{"compound": "α-cristobalite-type SiO₂(101) with a surface NH₂ concentration of 4.9 × 10¹⁸ m⁻²", "system": "Hf atom (bonded to 4 Cl, and to N and O of the surface) of intact adsorbed HfCl4, coverage = 0.61/nm2", "method": "r2SCAN ΔSCF on r2SCAN+rVV10 geometries", "remark": "its lab check passed, but had no case like this; one of several forms of this termination; the surface is metastable, as it has a lower form; its calibration, in a metal, may not carry over; less sure for a transition metal in a compound", "BE(Hf 4f7/2) relative to E_vac of the surface prior to adsorption (single-line experimental calibration) [eV]": 21.86}
{"compound": "amorphous 1:3:2 indium-gallium-zinc oxide", "system": "O atom (bonded to 1 Ga and 3 Zn; 3.06 Å from the defect) at interstitial H (charge -1; as a hydroxyl; nearest metals Ga at 2.3 Å, Zn at 2.4 Å, Zn at 2.7 Å, In at 2.8 Å and Ga at 2.8 Å)", "method": "r²SCAN", "remark": "not checked against measurements; a learned potential made the glass; metals trap two of the electrons, and in HSE06 such forms are almost never as stable as charge +1; includes a lasting rearrangement of the glass; without the cell's charged background, about 0.2 eV higher per unit of positive charge; with the core hole its sign may differ", "O 1s binding energy shift without final-state effects, relative to the O average in the defect-free film [eV]": 0.20, "change in the atom's initial-state O 1s binding energy on introducing the defect [eV]": 0.31}
{"compound": "Ta₅N₆", "space_group": "P6₃/mcm", "system": "diffusion of interstitial C, C replacing N at rest, the N atom expelled, fastest in-plane direction of (001), 1 bar CH₄ + 1 bar H₂, ideal dilute solution, no compound phase", "method": "RPBE + harmonic transition-state theory on rescaled r2SCAN geometries and vibrations", "remark": "not checked against measurements; the real crystal is probably full of vacancies, unlike this ideal one", "common logarithm of the permeability coefficient in atoms per metre per second at 100 °C": -75.9, "common logarithm of the permeability coefficient in atoms per metre per second at 400 °C": -29.4, "common logarithm of the permeability coefficient in atoms per metre per second at 800 °C": -7.6}
{"compound": "ordered Hf₀.₅Zr₀.₅O₂", "space_group": "Pc", "system": "F(O)-F(O), polar orthorhombic phase, Hf and Zr in alternate (001) planes, charge +1, spin 1/2, on the O site with 1 Hf and 2 Zr at a mean 2.11 Å and the O site with 2 Hf and 1 Zr at a mean 2.11 Å, about C1 symmetry, nucleus: Zr with 5 O at 2.13 to 2.22 Å and 2 F at 2.18 to 2.33 Å, with the most spin", "method": "PBEsol on HSE06 geometries", "remark": "hardly checked against measurements for such a metal; this charge is never the stable one; much of the isotropic part may be the PAW potential's error; the isotropic part is numerically unsure by about 3 MHz; the orbital term is left out, and may be large; the isotropic part lacks core polarization", "isotropic ⁹¹Zr HFCC [MHz]": 52.3}
{"compound": "sapphire (alumina)", "system": "C(O)-C(O), charge +1, spin 1/2, about C1 symmetry, nucleus: O with 4 Al at 1.84 to 1.98 Å, 3.74 Å from the atom with the most spin", "method": "HSE", "¹⁷O hyperfine coupling (Axx + Ayy + Azz)/3 [MHz]": -16.8, "¹⁷O dipolar hyperfine coupling T (A∥ = a_iso + 2T) [MHz]": -3.21, "e²qQ/h for ¹⁷O [MHz]": 2.63, "asymmetry parameter of the electric-field-gradient (EFG) tensor": 0.42, "net spin within the atom's Voronoi cell [electrons]": 0.021, "atomic s spin population ρs (PAW sphere) [electrons]": 0.002}
{"compound": "InGaZnO₄ (amorphous, quench rate = 3 K/ps)", "system": "O atom (bonded to 1 In and 3 Zn; 3.03 Å from the defect) at an O vacancy with one H 3.6 Å away (charge -1; as H on metal; the missing O was bonded to 2 In and 1 Zn; the metals nearest to the vacant site are Zn at 1.4 Å, Ga at 1.5 Å, In at 2.4 Å, Zn at 2.9 Å and Zn at 3.5 Å)", "method": "HSE06 on r2SCAN geometries", "remark": "such values missed their lab check; a learned potential made the glass; metals trap two of the electrons, and in HSE06 such forms are almost never as stable as charge +1", "nuclear quadrupole coupling constant C_Q of ¹⁷O [MHz]": -2.71}
{"compound": "otherwise H-covered Si(001)-2×1", "system": "reaction GeH3SiH3(g) → GeH3* + SiH3* (dissociative adsorption) at neighbouring atoms of two dimers in one row (bare Si and bare Si), 2.36 nm² cell", "method": "RPBE//r2SCAN+rVV10", "remark": "not checked against measurements; other bonds change too; the product isn't quite the equation's", "reaction energy from separated reactants to product [eV]": -0.75}
{"compound": "ordered In₀.₅Al₀.₅P", "space_group": "P-4m2", "system": "Ag(Al) center, under the most favourable growth conditions for the dopant, Δμ_Ag = 0 eV and Δμ_Al = -1.42 eV relative to the elemental phases", "method": "r2SCAN with HSE06 band edges", "remark": "not checked against measurements", "formation energy E_f of the defect with charge +2 for a Fermi level at the top of the valence band [eV]": 2.34, "formation energy E_f of the defect with charge 0 for a Fermi level at the top of the valence band [eV]": 2.06, "formation energy E_f of the defect with charge -2 for a Fermi level at the top of the valence band [eV]": 3.79}
{"compound": "amorphous 1:3:6 indium-gallium-zinc oxide", "system": "Ga atom (neighbours O at 1.80, 1.84 and 1.91 Å; H at 1.60 Å; nearest metal Zn at 2.72 Å; 1.6 Å from the defect) at an O vacancy holding two H (charge 0; as two H on metals; the missing O was bonded to 2 Ga and 1 Zn; nearest metals Ga at 1.8 Å, Ga at 1.9 Å, Zn at 2.5 Å, Ga at 2.6 Å and Zn at 3.2 Å)", "method": "HSE06 ΔSCF on r2SCAN geometries", "remark": "not checked against measurements; a learned potential made the glass", "Ga 2p core-level binding energy shift relative to the Ga average in the defect-free film [eV]": 0.48}
{"compound": "Ru_Co substitutional defect at the Σ3 (112)/[1-10] symmetric tilt GB in fluorite CoSi₂", "system": "with 0.96 solute atoms per square nanometre", "method": "r2SCAN + Landauer transport", "remark": "this method missed its lab check on pure metals' clean boundaries; may not be converged", "additional specific resistance due to the solute [fΩ m²]": 0.12, "resistance–area product (RA) [fΩ m²]": 1.83, "average probability of electron reflection [%]": 59.7, "Landauer conductance divided by cross-sectional area [×10¹⁵ S/m²]": 0.3265}
{"compound": "fluorinated monoclinic HfO2(-111), with 18.3 F per nm²", "system": "N atom (bonded to 2 C and Zr; one of 2 alike) of intact adsorbed Zr(NMe2)4, coverage 0.76 per nm²", "method": "r2SCAN on r2SCAN+rVV10 geometries", "remark": "the surface is metastable, as it has a lower form; a bond of the surface opens", "N Bader charge (ground state) [e]": -1.28, "Bader charge on N in the core-hole state, including the charge of the hole [e]": -1.19, "core-hole-induced increase in the adsorbate's Bader electron count (overestimates CT)": 0.14, "range of initial-state N 1s core-level shifts among like atoms (max − min) [eV]": 0.23}
{"compound": "ruthenium", "space_group": "P6₃/mmc", "system": "cleavage along a (0001) plane doped with As at Ru sites, 1 As per 4 primitive in-plane unit cells (planar density 3.95 × 10¹⁴ cm⁻²), electrically neutral cell, fracture plane between layers initially 2.13 Å apart", "method": "r²SCAN", "remark": "r2SCAN probably overstates the clean faces' magnetism", "decohesion stress at 0.25 Å opening without atomic relaxation [GPa]": 27.1, "decohesion stress at 0.45 Å opening without atomic relaxation [GPa]": 31.8, "decohesion stress at 0.65 Å opening without atomic relaxation [GPa]": 30.1, "decohesion stress at 0.9 Å opening without atomic relaxation [GPa]": 25.9, "decohesion stress at 1.4 Å opening without atomic relaxation [GPa]": 16.1, "decohesion stress at 2.2 Å opening without atomic relaxation [GPa]": 5.85}